DFT results

RhRu₅ in R32, neutral Ru monovacancy (next to 2 Rh and 10 Ru), 24-atom simulation cell, Ru-rich chemical potentials by HSE06 hybrid DFT (remark: doubtful: it includes the strain energy of another functional's geometry) → defect formation energy 2.94 eV
cubic BAs, Pd incorporated on the B sublattice, sublattice concentration 1/27 by mBEEF (remark: doubtful: it includes the strain energy of another functional's geometry) → substitution energy 2.44 eV
Sr3Al2Sn2 in Immm by HSE12s → calculated band gap 0.00 eV
Bi₂GdO₄Cl in P4/mmm, Sn incorporated on the Bi sublattice, 25% Sn doping, -3% biaxial strain in the (001) plane by r2SCAN meta-GGA → net spin moment of the cell 13 μB, largest spin moment on one atom 6.866 μB
Pd₁₄MnMg in P4/mmm, neutral Pd monovacancy (site 4 of 5), supercell size: 32 atoms, reference: pure elements by OFR2 (remark: doubtful: it includes the strain energy of another functional's geometry) → defect formation energy 1.51 eV
TaTi₂HfS₂Te₅Se in Pm by HSE12s → calculated band gap 0.00 eV
InGa4N5 in Cm, neutral Ga vacancy (site 3 of 4), 30-atom cell by r2SCAN meta-GGA → mean outward shift of the defect site's first shell of neighbours 0.227 Å, largest shift of a host atom 0.250 Å
LaAuIn in Pnma, (110) surface, 8.1 Å film by DFT (PBEsol) → surface energy 1.14 J/m²
Ru2CoNiAl4 in Cmmm by r2SCAN meta-GGA → volume 12.4 Å³ per atom
Cu₄Ba₃P₄ in P3̄m1, As incorporated on the P sublattice (3-fold site), sublattice concentration 1/12 by r2SCAN+SOC → density of states within about 0.4 eV of the Fermi level 0.407 states/eV per atom
V₂PtSe₆ in C2/m, neutral vanadium interstitial, 27-atom simulation cell by rVV10 (remark: doubtful) → density of states within about 0.4 eV of the Fermi level 0.561 states/eV per atom, spin polarisation near the Fermi level 20.53 %, net spin moment of the cell 5.431 μB, largest spin moment on one atom 1.680 μB
D022 Al₃Ti, Mn incorporated on the Al sublattice (site 1 of 2), sublattice concentration 1/27 by HSE06 hybrid DFT → substitution energy 1.00 eV
PtV₃N in C2/m, (100) slab, 4.4 Å thick layer by DFT (PBEsol) → density of states within about 0.2 eV of the Fermi level 0.975 states/eV per atom
Cu₄RbSe₃ in P4/mmm, Au incorporated on the Cu sublattice, sublattice concentration 1/16 by HSE06 hybrid DFT → density of states within about 0.4 eV of the Fermi level 0.362 states/eV per atom
1T-TaS₂ in P3̄m1, Hf incorporated on the Ta sublattice, sublattice concentration 1/9 by r2SCAN meta-GGA (remark: doubtful: it includes the strain energy of another functional's geometry) → substitution energy -1.59 eV
Cu₂MgSr in P6₃/mmc, neutral Cu monovacancy, 32-atom simulation cell by DFT (PBEsol) → density of states within about 0.4 eV of the Fermi level 0.489 states/eV per atom
Zr₄ScN₄ in I4/m, (001) slab, 6.8 Å thick layer by DFT (PBEsol) → surface energy 1.60 J/m²
Ti₄SrO₈ in R3̄m by r2SCAN meta-GGA → density of states within about 0.4 eV of the Fermi level 0.587 states/eV per atom
La4RuSn in C2/c, Sr substituting for La (next to 8 La, 2 Ru and 2 Sn), 1 in 16 by r2SCAN meta-GGA (remark: doubtful: the cells may differ in a second way, such as a distortion that only some of them made, so their differences needn't come from the stated change) → lattice constant a 9.155 Å, lattice constant b 14.58 Å, lattice constant c 6.423 Å, change in volume per atom 1.326 %
AuBiAs in P213 by r2SCAN meta-GGA → lattice constant a 6.610 Å
Pd3Ag in Cmmm, neutral N interstitial, 32-atom cell, Ag-rich by r2SCAN+rVV10 (remark: doubtful: it includes the strain energy of another functional's geometry) → defect formation energy 1.08 eV
IrCoGe2 in Fm-3m by DFT (PBEsol) (remark: without LO-TO splitting) → top optical phonon 192 cm⁻¹
Ni4ZnAl in C2/m, (100) surface, 11.5 Å film by HISS (remark: doubtful: it includes the strain energy of another functional's geometry) → surface energy 2.02 J/m²
B₄P₂AsSb in Cm by HSE06 hybrid DFT → energy of formation -0.12 eV per atom
Ni₃PtCo in I4mm, (110) slab, 5.5 Å thick layer by DFT (PBEsol) → net moment 0.85 μB per atom
Ga₄Ir₅Ru in P4/mmm, (110) slab, 8.0 Å thick layer by vdW-DF-cx → calculated band gap 0.00 eV
Pb₇S₅Se₂ in C2/m, Sn incorporated on the Pb sublattice (site 4 of 4), sublattice concentration 1/21 by vdW-DF-cx (remark: doubtful: it includes the strain energy of another functional's geometry) → substitution energy 0.29 eV
TiBr₂ in C2/m by HSE06+D3 → calculated smallest direct gap 0.691 eV
Al₃In₃N₄As₂ in Cm, neutral N monovacancy (next to 3 Al), supercell size: 36 atoms, reference: pure elements by r2SCAN meta-GGA → defect formation energy 0.50 eV
HgP₂ in Pna2₁, (100) slab, 14.7 Å thick layer by HISS → electron affinity 3.19 eV
AlAu₅Mn in P4/mmm, Co incorporated on the Mn sublattice, sublattice concentration 1/4 by r2SCAN meta-GGA → lattice constant a 4.190 Å, lattice constant c 6.992 Å, mean distance from the doped site to its 12 nearest neighbours 2.889 Å, change in volume per atom -0.647 %
Zr6AuAg in Pm-3, Ni substituting for Ag, 1 in 4 by DFT (PBEsol) → density of states within about 0.4 eV of the Fermi level 1.109 states/eV per atom